r2SCAN meta-GGA predicts that CaP2N4 [Cc, No. 9] has a root-mean-square displacement of Ca along one axis at 0 K of 0.051 angstrom, a root-mean-square displacement of P along one axis at 0 K of 0.037 angstrom and a root-mean-square displacement of N along one axis at 0 K of 0.052 angstrom.

r2SCAN meta-GGA predicts that rhodium tetrafluoride [Fdd2, No. 43] has a root-mean-square displacement of Rh along one axis at 0 K of 0.035 angstrom and a root-mean-square displacement of F along one axis at 0 K of 0.064 angstrom.

r2SCAN meta-GGA predicts that Ag2HgGeS4 [Pc, No. 7] has a root-mean-square displacement of Ag along one axis at 0 K of 0.058 angstrom, a root-mean-square displacement of Hg along one axis at 0 K of 0.049 angstrom, a root-mean-square displacement of Ge along one axis at 0 K of 0.043 angstrom and a root-mean-square displacement of S along one axis at 0 K of 0.055 angstrom.

r2SCAN meta-GGA predicts that alpha-quartz-type gallium arsenate has a root-mean-square displacement of Ga along one axis at 0 K of 0.040 angstrom, a root-mean-square displacement of As along one axis at 0 K of 0.037 angstrom and a root-mean-square displacement of O along one axis at 0 K of 0.062 angstrom.